1. CsC8 [P6/mmm], (10-10) surface, 12.9 Å film: rSCAN WF 2.9 eV
2. MnFeSi [P-62m, No. 189], (10-10) slab, 16.4-Å-thick slab: r2SCAN WF 4.4 eV
3. Ga2Al3As3Sb2 [Imm2], (100) surface, 6.2 Å film: PBEsol (remark: doubtful) WF 4.8 eV
4. TiHg, (101) film, ~14 Å thick: r2SCAN (remark: doubtful) WF 4.4 eV
5. MnFe2Ni [P3m1], (11-20) surface, 6.1 Å film: r2SCAN (remark: doubtful: the cells may differ in a second way, such as a distortion that only some of them made, so their differences needn't come from the stated change) WF 3.8 eV
6. Mo8Ru [I4/mmm, No. 139], (110) slab, 6.6-Å-thick slab: WC WF 4.6 eV
7. NaTlO2 [I41/amd], (001) surface, 9.4 Å film: r2SCAN+D3(BJ) (remark: doubtful) WF 5.4 eV
8. La4Sc, (110) film, ~8 Å thick ({100} of the parent cubic lattice), outermost La replaced by Y: HISS WF 2.8 eV
9. BaAu2Si [I41/amd, No. 141], (110) slab, 5.6-Å-thick slab: LAK WF 3.7 eV
10. Fe4IrAl5, (110) film, ≈8 Å thick, Al → In substitution at the outermost Al sites: PBEsol WF 4.1 eV
11. SrIn5 [P6/mmm, No. 191], (11-20) slab, 10.3-Å-thick slab: r2SCAN+SOC WF 3.6 eV
12. RuPt5 [P4/mmm], (101) surface, 8.0 Å film: r2SCAN+SOC WF 5.3 eV
13. Sr2Ag3In6 [P-62m, No. 189], (10-10) slab, 14.6-Å-thick slab: AM05 WF 2.9 eV
14. CrGeO4 [I41md], (110) surface, 6.6 Å film: r2SCAN WF 7.1 eV
15. TaNbN [P21/m], (010) surface, 7.7 Å film: TM WF 3.7 eV
16. Hf2ZnC [P63/mmc], (10-10) surface, 5.6 Å film: r2SCAN WF 3.8 eV
17. PdBiAs [P213, No. 198], (001) slab, 12.7-Å-thick slab: r2SCAN WF 4.5 eV
18. Au5Zn2 [C2/c, No. 15], (001) slab, 7.3-Å-thick slab: vdW-DF2 (remark: doubtful) WF 4.9 eV
19. NiCu3 [I4/mmm, No. 139], (100) slab, 7.1-Å-thick slab: PBEsol WF 4.8 eV
20. LaSc2Ga4 [Immm, No. 71], (001) slab, 8.8-Å-thick slab: HSE06 WF 3.3 eV
21. Rh2Sn3 [P63/mmc], (11-20) surface, 4.2 Å film: HSE12s WF 4.5 eV
22. AuIn [Cmcm, No. 63], (001) slab, 6.4-Å-thick slab: HSE06 WF 4.2 eV
23. Pd2AuBi, (110) film, about 9 Å thick, with Cu for the outermost Au: r2SCAN WF 4.5 eV
24. Fe2Pt2PdNi [Cm, No. 8], (010) slab, 5.7-Å-thick slab: HSE06 WF 4.7 eV